* Nb8Ag (space group I4/mmm), -1% biaxial strain in the (001) plane: HSE06 atomic volume 17.7 Å3/atom
* SrGeP2O8 (space group C2/m): HSE06 calculated lowest direct bandgap 6.731 eV
* LiPbNO (space group R3m): PBEsol lowest Γ-point phonon frequency excluding acoustic modes (imaginary reported as negative) 91.96 cm^-1
* ScZrSi<sub>2</sub>As<sub>2</sub> (space group P4mm, No. 99): HSE12s atomic volume 18.0 Å3/atom